1. HfN (hafnium nitride), (11-20) film, thickness ~8 Å, Ti replacing the outermost Hf atoms: DFT (PBEsol) mean nearest-neighbor separation 2.068 Å, distance between the outermost atomic planes 6.030 Å, substituent–host nearest-neighbor distance in the film 1.996 Å
2. (110) MoPt₂Cu surface (P4/mmm, no. 123), d_slab = 3.9 Å: r2SCAN+SOC (remark: doubtful) density of states N(E) averaged over approximately E_F ± 0.2 eV 0.997 states/eV per atom
3. LaPtGe3 (P2/m), (100) surface, 4.2 Å film: DFT (r2SCAN) mean nearest-neighbor separation 2.640 Å, z_max − z_min of the slab's atomic positions 2.820 Å, shortest interatomic distance 2.504 Å
4. Ca₂Rh (Fm3̄m, no. 225), Pb substituting for Rh (Pb_Rh), sublattice concentration 1/16: HSE12s density of states N(E) averaged over approximately E_F ± 0.4 eV 0.458 states/eV per atom
5. HfNiSi (F-43m): GW (G0W0 from PBEsol) theoretical band-gap energy 1.21 eV
6. YbHg (Pm3̄m, no. 221), neutral Yb vacancy (V_Yb), 32-site supercell, μ_Yb at the Yb-rich limit: r2SCAN+D4 (remark: doubtful: it includes the strain energy of another functional's geometry) defect formation enthalpy ΔH_f 2.25 eV
7. (101̄0) Sc₃AgAl₃Ge₂ surface (P6̄2m, no. 189), d_slab = 11.7 Å: r2SCAN+D3(BJ) density of states N(E) averaged over approximately E_F ± 0.2 eV 0.484 states/eV per atom
8. SrNiAgGe (P4/nmm): PET-OMat-S (machine-learned potential) (remark: without LO-TO splitting) highest Γ-point phonon frequency 247 1/cm
9. 4H-lead iodide, sheet, 2L: rev-vdW-DF2 VBM depth below vacuum 6.44 eV
10. (101̄0) Mg₃VRh₄ surface (R3̄m, no. 166), d_slab = 6.2 Å: hybrid DFT (HSE06) (remark: doubtful: it includes the strain energy of another functional's geometry) surface energy σ 2.02 J m-2
11. Ti₃MnO₈ (Cm, no. 8): DFT (r2SCAN) G_VRH 73.57 GPa, polycrystalline Young's modulus (Hill) 196.5 GPa, highest spin moment of any atom 2.510 Bohr magnetons, Poisson's ratio ν_H in the Hill approximation 0.335, polycrystalline longitudinal sound velocity 8.718 km/s, transverse acoustic velocity v_T in polycrystalline form 4.341 km/s
12. (112̄0) Sc₂NS surface (P6₃/mmc, no. 194), d_slab = 6.6 Å: r2SCAN+D3(BJ) work function Φ 2.84 eV
13. Sc3InAl2N6 (C2/m), neutral N vacancy (next to 3 Al and 3 Sc), 36-atom cell: r2SCAN+D3(BJ) theoretical max. energy gap near E_F 0.843 eV, theoretical electronic gap between occupied and empty levels 0.000 eV
14. Ta₂RhNi₈ (P1̄, no. 2): hybrid DFT (HSE06) theoretical band-gap energy 0.00 eV
15. HfZrS₂Se₂ (P2₁/m, no. 11), sheet, 1L: MS1 VBM depth below vacuum 6.11 eV
16. (100) Cu₂HfS₃ surface (P2₁/m, no. 11), d_slab = 6.0 Å: hybrid DFT (HSE06) mean nearest-neighbor separation 2.277 Å, z_max − z_min of the slab's atomic positions 3.755 Å, shortest interatomic distance 2.225 Å
17. Co₂Al₅ (P6₃/mmc, no. 194), Mo substituting for Al (Mo_Al) (next to 6 Al and 6 Co), sublattice concentration 1/20: DFT (r2SCAN) density of states N(E) averaged over approximately E_F ± 0.4 eV 0.342 states/eV per atom
18. NbW₃S₃Se₅ (Pm, no. 6), neutral S vacancy (V_S) (site 3 of 3), 24-atom supercell: GFN1-xTB (tight binding) density of states N(E) averaged over approximately E_F ± 0.4 eV 0.409 states/eV per atom
19. (001) RhAsTe surface (P2₁3, no. 198), d_slab = 6.2 Å: HSEsol VBM depth below vacuum 5.22 eV
20. InGa4P2As3 (I-4m2), (100) surface, 6.0 Å film: HISS theoretical band-gap energy 1.03 eV
21. Ni₃Cu₂Ga (P3̄m1, no. 164): DFT (PBEsol) density of states N(E) averaged over approximately E_F ± 0.2 eV 0.501 states/eV per atom
22. In₄GaP₃Sb₂ (F222, no. 22), Sn substituting for Sb (Sn_Sb), sublattice concentration 1/6: hybrid DFT (HSE06) (remark: doubtful: it includes the strain energy of another functional's geometry) substitution energy 1.07 eV
23. (010) Ta₅Mo₃ surface (C2/m, no. 12), d_slab = 4.8 Å: hybrid DFT (HSE06) theoretical band-gap energy 0.00 eV
24. AuAg₈ (I4/mmm, no. 139): DFT (r2SCAN) theoretical band-gap energy 0.00 eV